First-principles data

r²SCAN predicts that a neutral vacant aluminum site (next to 4 P) in orthorhombic Al4NP3 [#38] (32-atom cell, from the pure elements) has a defect formation energy of 4.28 eV.
r²SCAN gives a neutral vacant gallium site (site 1 of 3) in monoclinic Ga3AlP2Sb2 [#6] (32-atom cell, from the pure elements) a defect formation energy of 2.33 eV.
HSE predicts that neutral antisite copper on the silicon sublattice in tetragonal Cu2PdSiTe4 [#121] (32-atom cell, from the pure elements) (remark: doubtful: it includes the strain energy of another functional's geometry) has a defect formation energy of 0.81 eV.
GGA-PBEsol gives a neutral vacant phosphorus site (site 2 of 4) in monoclinic InAl5P4As2 [#6] (24-atom cell, from the pure elements) a defect formation energy of 3.82 eV.
r2SCAN+SOC predicts that a neutral native silver interstitial in tetragonal CaPd2Ag4 [#139] (28-atom cell, from the pure elements) (remark: doubtful: it includes the strain energy of another functional's geometry) has a defect formation energy of 2.67 eV.
HSE predicts that a neutral vacant sulfur site (next to 1 Bi and 2 La) in monoclinic Rb2LaBiS4 [#10] (32-atom cell, from the pure elements) has a defect formation energy of 3.32 eV.
AM05 gives a neutral vacant silver site in tetragonal Rb2AgAuH6 [#139] (40-atom cell, from the pure elements) (remark: doubtful: it includes the strain energy of another functional's geometry) a defect formation energy of 1.35 eV.
HSE06+D3(BJ) predicts that a neutral Mo vacancy (next to 6 S) in MoVS3Se [P3m1] (36-atom cell, from the pure elements) (remark: doubtful: it includes the strain energy of another functional's geometry) has a defect formation energy of 7.16 eV.